We ran r²SCAN on SrCoAl$_6$ (space group P4/mmm) and found that its room-temperature resistivity is 15 uOhm cm.

We ran B1WC on Ba$_2$ZrGeO$_6$ (space group P4/mmm) (on the lattice of Ba2ZrSnO6) and found that its computed bandgap energy is 2.6 eV.

We ran HSE on Sc$_2$PbTiO$_6$ (space group R3) and found that its ΔH$_f$ is -3.0 eV/atom.

Experiment gives SrAl2O4 (P21) a formation enthalpy of -554.98 kcal/mol, or -3.438 eV/atom (298 K). When SrAl$_2$O$_4$ (space group Ama2) is calculated with SevenNet-0 (machine-learned potential), the ΔH$_f$ is -3.1 eV/atom.

We ran HLE17 on In$_3$Al$_2$P$_3$Sb$_2$ (space group R3m) and found that its computed bandgap energy is 0.0 eV.

When V6MoW3 (space group Amm2) is calculated with GGA-PBEsol (remark: without LO-TO splitting), the maximum zone-center phonon frequency (no LO-TO splitting) is 301 cm^-1.

When PtAu$_2$Al (space group I$\bar{4}$m2) is calculated with vdW-DF-C09 (remark: without LO-TO splitting), the maximum zone-center phonon frequency (no LO-TO splitting) is 214 cm^-1.

We ran r²SCAN on MgLaMn$_2$Al (space group F222) (remark: doubtful: it relaxed to a cell whose proportions differ from the given one's by over 8%) and found that its electronic DOS in a window of about ±0.4 eV centered on the Fermi energy is 0.781 states/eV per atom, its degree of spin polarisation around E$_F$ is -14.42 % and its largest single-site spin moment (m$_{max}$) is 3.991 μ_B.

When AuS$_2$Cl (space group C222$_1$) is calculated with r2SCAN+D3(BJ) (remark: without LO-TO splitting), the maximum zone-center phonon frequency (no LO-TO splitting) is 649 cm^-1.

We ran MS-PBEl on LaIr$_2$SiAs (space group I4mm) and found that its electronic DOS in a window of about ±0.2 eV centered on the Fermi energy is 0.351 states/eV per atom.

When Ta$_3$WN$_4$ (space group P$\bar{6}$m2) is calculated with r²SCAN, the ΔH$_f$ is -1.0 eV/atom.

When rock-salt CdS (space group Fm-3m) (+0.5% biaxial strain in the (110) plane) is calculated with r²SCAN, the minimum optical phonon frequency ω$_{min}$ at the Γ point (imaginary modes negative) is 128.1 cm^-1.

We ran HSE on TiV$_2$Mo (space group F$\bar{4}$3m) and found that its ΔH$_f$ is 0.1 eV/atom.

When LiOsF6 (space group P312) is calculated with HSE (remark: doubtful: two programs disagree under PBEsol), the ΔH$_f$ is -2.2 eV/atom.

We ran rVV10 on SrClI (space group C2/m) and found that its frequency of the highest optical mode at Γ in the computed cell is 199.7 cm^-1.

When Ba$_6$HfO$_8$ (space group Fm$\bar{3}$m) is calculated with r²SCAN, the crystal density is 6.041 g/cm3, the mean distance to the closest neighbouring atom is 2.430 Å, the unit-cell edge length a is 10.75 Å and the average Hf-site bond length (6 nearest neighbors) is 2.136 Å.

When BSe (space group R$\bar{3}$m) is calculated with PET-MAD-S 1.6+D3(BJ) (machine-learned potential), the atomic volume is 16 Å^3/atom.

We ran HSEsol on Ti2CuGe (space group P4/mmm) and found that its computed bandgap energy is 0.0 eV.

When La2CoGa (space group R3m) is calculated with PET-OMat-S (machine-learned potential), the minimum optical phonon frequency ω$_{min}$ at the Γ point (imaginary modes negative) is 80.49 cm^-1.

When Ta2V2GeSi (space group P4mm) is calculated with PET-MAD-S 1.6 (machine-learned potential), the minimum optical phonon frequency ω$_{min}$ at the Γ point (imaginary modes negative) is 100.5 cm^-1.

When VGaO$_2$ (space group R$\bar{3}$m) is calculated with GGA-PBEsol, the θ$_D$ from elastic constants is 455.4 K.

When In$_4$AsN$_2$P (space group Cm) is calculated with r²SCAN, the crystal density is 5.938 g/cm3, the mean distance to the closest neighbouring atom is 2.293 Å, the unit-cell edge length a is 14.23 Å, the unit-cell edge length b is 3.897 Å, the unit cell dimension c is 6.721 Å and the conventional unit cell angle β is 117.1 °.

When CdHgZn4S2Te4 (space group C222) is calculated with r2SCAN+D3(BJ) (remark: doubtful: it includes the strain energy of another functional's geometry), the ΔH$_f$ is -0.5 eV/atom.

When RbTaSCl$_4$ (space group C2) (-1% biaxial strain in the (010) plane) is calculated with r²SCAN, the atomic volume is 29 Å^3/atom.

When TiPtZn (space group Cmcm) (on the lattice of HfPtZn) is calculated with rMS-RPBEl, the computed bandgap energy is 0.0 eV.

When CaAuB (space group P$\bar{6}$m2) (on the lattice of CaIrB) is calculated with HISS (remark: doubtful), the mean Fermi speed is 7.077 10⁵ m/s.

We ran PET-OMat-S (machine-learned potential) on TiVGe (space group P4/nmm) and found that its ΔH$_f$ is -0.6 eV/atom.

When CdGeAs2 (I-42d) is measured, the formation enthalpy is -64.8 kJ/mol, or -0.168 eV/atom. We ran LAK on CdGeAs$_2$ (space group P$\bar{4}$m2) and found that its ΔH$_f$ is -0.1 eV/atom.

We ran HSE on TiNiCuAl (space group F$\bar{4}$3m) (+0.5% biaxial strain in the (001) plane) and found that its electronic DOS in a window of about ±0.2 eV centered on the Fermi energy is 0.327 states/eV per atom, its mean Fermi speed is 4.316 10⁵ m/s, its total energy per atom referenced to zero strain is 0.355 meV/atom and its mean in-plane stress (negative in compression) is 0.846 GPa.

When Cd3SnTe4 (space group I-42m) is calculated with rVV10, the computed smallest direct gap is 1.376 eV.

We ran rev-vdW-DF2 on TaCo$_2$Al$_2$ (space group Fmmm) and found that its electronic DOS in a window of about ±0.4 eV centered on the Fermi energy is 0.826 states/eV per atom, its degree of spin polarisation around E$_F$ is -43.03 % and its largest single-site spin moment (m$_{max}$) is 1.348 μ_B.

We ran PBEsol+DMFT on Co2In3 (space group P-3m1) and found that its max. long-lived d moment (PM state) is 0.406 μ_B, its highest instantaneous on-site magnetic moment of the d electrons is 1.432 μ_B and its quasi-particle mass in units of the bare band mass is 1.675.